Q: What does PBEsol on r2SCAN+rVV10 geometries give for a freestanding ZrO2 membrane with (101) faces and 4 cation layers, derived from the polar oIII polymorph (Pca2_1) (P ∥ c, 1×2 cell, 1 O²⁻ moved (P− face → P+ face) per 74 Å²) (remark: not checked against measurements)?
A: The parent-crystal ΔE vs. bulk monoclinic (P21/c) is 52.3 meV per cation.

Q: What does LDA on r2SCAN+rVV10 geometries give for a freestanding Hf0.5Zr0.5O2 membrane with (111) faces and 3 cation layers, derived from the polar oIII polymorph (Pca2_1) (clean slab, c as the polar axis, Hf layers alternating with Zr layers) (remark: not checked against measurements)?
A: The parent-crystal ΔE vs. bulk monoclinic (P21/c) is 43.3 meV per cation and the vacuum level step across the film (positive-polarization side minus negative-polarization side) is -0.80 eV.

Q: What does HSE06 on r2SCAN+rVV10 geometries give for a Pbcn HfO2 (001) slab in vacuum (2 cation layers) (indexed with a = 4.9 Å, b = 5.7 Å, c = 5.2 Å, no adsorbates) (remark: not checked against measurements)?
A: The parent-crystal ΔE vs. bulk monoclinic (P21/c) is 65.5 meV per cation.